Calculated properties

1. UCo2Ge2 (I4/mmm): r²SCAN plasma energy 3.97 eV, Fermi velocity vF (rms) 4.58 ×10⁵ m/s, bulk resistivity × electron mean free path 17.1 ×10⁻¹⁶ Ω m², plasma frequency along the direction where it is lowest 3.69 eV, maximum plasma frequency 4.49 eV, figure of merit ρλ along the optimal transport axis 15.1 ×10⁻¹⁶ Ω m²
2. La4IrPtAg2 (P2/m): r²SCAN plasma energy 3.27 eV, Fermi velocity vF (rms) 4.00 ×10⁵ m/s, bulk resistivity × electron mean free path 20.9 ×10⁻¹⁶ Ω m², plasma frequency along the direction where it is lowest 2.99 eV, maximum plasma frequency 3.68 eV, figure of merit ρλ along the optimal transport axis 16.6 ×10⁻¹⁶ Ω m²
3. Sc3Mg3Zn2 (R3m): r²SCAN plasma energy 3.01 eV, Fermi velocity vF (rms) 3.33 ×10⁵ m/s, bulk resistivity × electron mean free path 20.2 ×10⁻¹⁶ Ω m², plasma frequency along the direction where it is lowest 2.80 eV, maximum plasma frequency 3.40 eV, figure of merit ρλ along the optimal transport axis 15.1 ×10⁻¹⁶ Ω m²
4. La2Cu4InSn3 (P-4m2): r²SCAN plasma energy 4.48 eV, Fermi velocity vF (rms) 6.73 ×10⁵ m/s, bulk resistivity × electron mean free path 17.2 ×10⁻¹⁶ Ω m², plasma frequency along the direction where it is lowest 3.31 eV, maximum plasma frequency 4.96 eV, figure of merit ρλ along the optimal transport axis 14.4 ×10⁻¹⁶ Ω m²
5. BaAu4Bi4 (P4_2/nmc): r²SCAN+rVV10 plasma energy 3.31 eV, Fermi velocity vF (rms) 4.89 ×10⁵ m/s, bulk resistivity × electron mean free path 24.9 ×10⁻¹⁶ Ω m², plasma frequency along the direction where it is lowest 2.71 eV, maximum plasma frequency 3.57 eV, figure of merit ρλ along the optimal transport axis 21.8 ×10⁻¹⁶ Ω m²
6. Ca2Rh2Ga3 (C2/m): r²SCAN plasma energy 3.63 eV, Fermi velocity vF (rms) 5.31 ×10⁵ m/s, bulk resistivity × electron mean free path 21.2 ×10⁻¹⁶ Ω m², plasma frequency along the direction where it is lowest 2.88 eV, maximum plasma frequency 4.39 eV, figure of merit ρλ along the optimal transport axis 15.5 ×10⁻¹⁶ Ω m²
7. Au3InSn (P2_1/m): r²SCAN plasma energy 6.16 eV, Fermi velocity vF (rms) 9.43 ×10⁵ m/s, bulk resistivity × electron mean free path 12.7 ×10⁻¹⁶ Ω m², plasma frequency along the direction where it is lowest 6.09 eV, maximum plasma frequency 6.25 eV, figure of merit ρλ along the optimal transport axis 12.4 ×10⁻¹⁶ Ω m²
8. TaRhIrPt (Pmmm): r²SCAN plasma energy 4.77 eV, Fermi velocity vF (rms) 4.58 ×10⁵ m/s, bulk resistivity × electron mean free path 11.1 ×10⁻¹⁶ Ω m², plasma frequency along the direction where it is lowest 4.56 eV, maximum plasma frequency 4.96 eV, figure of merit ρλ along the optimal transport axis 10.0 ×10⁻¹⁶ Ω m²
9. Sc2PdZn (Fm-3m): r²SCAN plasma energy 5.17 eV, Fermi velocity vF (rms) 5.76 ×10⁵ m/s, bulk resistivity × electron mean free path 10.8 ×10⁻¹⁶ Ω m²
10. MnNiCuGa (F-43m): r²SCAN plasma energy 6.82 eV, Fermi velocity vF (rms) 7.17 ×10⁵ m/s, bulk resistivity × electron mean free path 8.22 ×10⁻¹⁶ Ω m², spin polarization P of the electric current 53 %
11. Ni5RuGa6 (Cmmm): r²SCAN plasma energy 4.78 eV, Fermi velocity vF (rms) 5.04 ×10⁵ m/s, bulk resistivity × electron mean free path 11.7 ×10⁻¹⁶ Ω m², plasma frequency along the direction where it is lowest 4.37 eV, maximum plasma frequency 5.46 eV, figure of merit ρλ along the optimal transport axis 9.55 ×10⁻¹⁶ Ω m²
12. NbSnSb (Fddd): r²SCAN plasma energy 2.68 eV, Fermi velocity vF (rms) 3.97 ×10⁵ m/s, bulk resistivity × electron mean free path 29.1 ×10⁻¹⁶ Ω m², plasma frequency along the direction where it is lowest 2.30 eV, maximum plasma frequency 2.93 eV, figure of merit ρλ along the optimal transport axis 25.1 ×10⁻¹⁶ Ω m²
13. YMnAl3 (Pnma): r²SCAN plasma energy 3.00 eV, Fermi velocity vF (rms) 3.85 ×10⁵ m/s, bulk resistivity × electron mean free path 23.3 ×10⁻¹⁶ Ω m², plasma frequency along the direction where it is lowest 1.97 eV, maximum plasma frequency 3.86 eV, figure of merit ρλ along the optimal transport axis 15.3 ×10⁻¹⁶ Ω m²
14. V4SiC3 (P6_3/mmc): r²SCAN plasma energy 3.71 eV, Fermi velocity vF (rms) 2.71 ×10⁵ m/s, bulk resistivity × electron mean free path 10.5 ×10⁻¹⁶ Ω m², plasma frequency along the direction where it is lowest 3.41 eV, maximum plasma frequency 3.85 eV, figure of merit ρλ along the optimal transport axis 9.53 ×10⁻¹⁶ Ω m²
15. Ti8C3Sb2N3 (P-3m1): r²SCAN plasma energy 3.80 eV, Fermi velocity vF (rms) 3.52 ×10⁵ m/s, bulk resistivity × electron mean free path 14.2 ×10⁻¹⁶ Ω m², plasma frequency along the direction where it is lowest 2.62 eV, maximum plasma frequency 4.28 eV, figure of merit ρλ along the optimal transport axis 11.6 ×10⁻¹⁶ Ω m²
16. MoPt2GeSi2 (Pmc2_1): r²SCAN plasma energy 3.54 eV, Fermi velocity vF (rms) 6.17 ×10⁵ m/s, bulk resistivity × electron mean free path 25.4 ×10⁻¹⁶ Ω m², plasma frequency along the direction where it is lowest 2.40 eV, maximum plasma frequency 4.18 eV, figure of merit ρλ along the optimal transport axis 20.0 ×10⁻¹⁶ Ω m²
17. ScNb3In2C2 (P3m1): r²SCAN plasma energy 2.09 eV, Fermi velocity vF (rms) 3.33 ×10⁵ m/s, bulk resistivity × electron mean free path 41.2 ×10⁻¹⁶ Ω m², plasma frequency along the direction where it is lowest 0.95 eV, maximum plasma frequency 2.47 eV, figure of merit ρλ along the optimal transport axis 30.1 ×10⁻¹⁶ Ω m²
18. Ca6Pd2AuN (P21/c): r²SCAN plasma energy 2.17 eV, Fermi velocity vF (rms) 3.20 ×10⁵ m/s, bulk resistivity × electron mean free path 36.2 ×10⁻¹⁶ Ω m², plasma frequency along the direction where it is lowest 2.04 eV, maximum plasma frequency 2.28 eV, figure of merit ρλ along the optimal transport axis 33.1 ×10⁻¹⁶ Ω m²
19. Sc5Mg2Ni2Au (P4/mbm): r²SCAN plasma energy 2.78 eV, Fermi velocity vF (rms) 3.07 ×10⁵ m/s, bulk resistivity × electron mean free path 22.3 ×10⁻¹⁶ Ω m², plasma frequency along the direction where it is lowest 2.24 eV, maximum plasma frequency 3.63 eV, figure of merit ρλ along the optimal transport axis 15.4 ×10⁻¹⁶ Ω m²
20. BaPt2Zn3 (C2/m): r²SCAN plasma energy 3.57 eV, Fermi velocity vF (rms) 5.30 ×10⁵ m/s, bulk resistivity × electron mean free path 22.0 ×10⁻¹⁶ Ω m², plasma frequency along the direction where it is lowest 2.15 eV, maximum plasma frequency 4.60 eV, figure of merit ρλ along the optimal transport axis 13.7 ×10⁻¹⁶ Ω m²
21. LaRhBi (P-62m): r²SCAN plasma energy 1.63 eV, Fermi velocity vF (rms) 2.34 ×10⁵ m/s, bulk resistivity × electron mean free path 46.6 ×10⁻¹⁶ Ω m², plasma frequency along the direction where it is lowest 1.46 eV, maximum plasma frequency 1.93 eV, figure of merit ρλ along the optimal transport axis 29.8 ×10⁻¹⁶ Ω m²
22. La2AgIn7 (P4mm): r²SCAN plasma energy 3.17 eV, Fermi velocity vF (rms) 6.24 ×10⁵ m/s, bulk resistivity × electron mean free path 32.7 ×10⁻¹⁶ Ω m², plasma frequency along the direction where it is lowest 1.74 eV, maximum plasma frequency 3.68 eV, figure of merit ρλ along the optimal transport axis 25.2 ×10⁻¹⁶ Ω m²
23. MgAuAl (P-62m): r²SCAN plasma energy 6.23 eV, Fermi velocity vF (rms) 8.78 ×10⁵ m/s, bulk resistivity × electron mean free path 11.9 ×10⁻¹⁶ Ω m², plasma frequency along the direction where it is lowest 6.22 eV, maximum plasma frequency 6.23 eV, figure of merit ρλ along the optimal transport axis 11.5 ×10⁻¹⁶ Ω m²
24. Y3Cu2In9 (Immm): r²SCAN plasma energy 3.75 eV, Fermi velocity vF (rms) 5.64 ×10⁵ m/s, bulk resistivity × electron mean free path 21.5 ×10⁻¹⁶ Ω m², plasma frequency along the direction where it is lowest 2.90 eV, maximum plasma frequency 4.20 eV, figure of merit ρλ along the optimal transport axis 16.9 ×10⁻¹⁶ Ω m²